Simulation summary

Zr2AuZn in P4/mmm | PBEsol | direction-averaged ρλ 9.533 10⁻¹⁶ Ω m² | ab-plane ρ × λ 8.502 10⁻¹⁶ Ω m² | ρλ along the c-axis 12.59 10⁻¹⁶ Ω m² | Voigt-Reuss-Hill Poisson ratio ν_VRH 0.378